Calculated properties

tetragonal As1 Nb1 Si1 [P4/nmm, No. 129], (100) face, 7.0 Å film | LDA (remark: doubtful: it includes the strain energy of another functional's geometry) | γ$_{surf}$ 2.2 J m-2
Re2Cr [P-3m1], (0001) surface, 13.1 Å film | PBEsol (remark: doubtful: it includes the strain energy of another functional's geometry) | γ$_{surf}$ 2.6 J m-2
HgZnSeTe [R3m], (11-20) surface, 8.8 Å film | PBE+D3(BJ) (remark: doubtful: it includes the strain energy of another functional's geometry) | γ$_{surf}$ 0.2 J m-2
GeSiO4 [I41md], (110) surface, 6.5 Å film | SevenNet-0 (machine-learned potential) | γ$_{surf}$ 0.8 J m-2
orthorhombic Mo1 Ta1 [Cmmm, No. 65], (010) face, 9.3 Å film | PBE | γ$_{surf}$ 2.5 J m-2
cubic Au1 Lu1 Sn1 [F$\bar{4}$3m, No. 216], (110) face, 7.1 Å film | vdW-DF-C09 (remark: doubtful: it includes the strain energy of another functional's geometry) | γ$_{surf}$ 1.6 J m-2
Al1 Sb1, (110) face, 8.8 Å film | PET-MAD-S 1.6 (machine-learned potential) | γ$_{surf}$ 0.7 J m-2
tetragonal Mg1 O2 Zn1 [P4/mmm, No. 123], (110) face, 6.4 Å film | PBE (remark: doubtful: it includes the strain energy of another functional's geometry) | γ$_{surf}$ 0.6 J m-2
orthorhombic C1 N2 Nb2 W1 [Amm2, No. 38], (010) face, 4.4 Å film | PBE | γ$_{surf}$ 3.0 J m-2
MnP-type VS, (001) face, 11.4 Å film | PBEsol | γ$_{surf}$ 1.3 J m-2
rhombohedral B1 In1 P2 [R3m, No. 160], (11$\bar{2}$0) face, 3.6 Å film | LDA | γ$_{surf}$ 0.3 J m-2
monoclinic Hf1 O4 Ti1 [P2/c, No. 13], (001) face, 10.2 Å film | r2SCAN | γ$_{surf}$ 1.5 J m-2